Computed values

| Formula | Case | Method | Result |
|---|---|---|---|
| Pb-substituted polar orthorhombic HfO$_2$ with Pb on 3.12% of cation sites and 1.56% of the O sites vacant to compensate it | zero stress, one Hf$_{31}$PbO$_{63}$ special quasirandom structure (SQS) | r2SCAN+rVV10 | ⟨Z*⟩ of Pb 3.38 e; ⟨Z*⟩ of Hf 5.21 e; ⟨Z*⟩ of O -2.62 e |
| monoclinic (P21/c) Hf0.5Zr0.5O2 with Pb on 3.12% of the cation sites and compensating vacancies on 1.56% of the O sites | stress-free, one quasi-random Zr16Hf15PbO63 cell | r2SCAN+rVV10 | ⟨Z*⟩ of Pb 3.34 e; ⟨Z*⟩ of Hf 5.20 e; ⟨Z*⟩ of Zr 5.26 e; ⟨Z*⟩ of O -2.63 e |